Computed values

GGA-PBEsol run on H interstitial at the (11-21) twin boundary in WC-type TaN, solute coverage of one atom per 0.66 nm² (remark: not checked against measurements) finished: E_seg at the most stable site, relative to a bulk TaN interstitial site (negative = bound) = -0.14 eV